We ran r2SCAN on the Ge dangling bond backed by Si_2Ge, with added F, in the interface region of SiO2 on a strain-relaxed Si0.5Ge0.5(001) substrate (located in Si0.5Ge0.5, interface 2 at a distance of 0.5 Å) (remark: one site in one model; one charge is only metastable; a lower structure may be missing; the same calculation in HSE06 missed its lab check) and found that its E(+2/0) − E_V, with E_V of Si0.5Ge0.5 is -1.41 eV.